Computed values

According to SG4, orthorhombic SnBaF4 in Amm2 (in the unit cell of BaGeF4) has a theoretical smallest direct gap of 4.320 eV.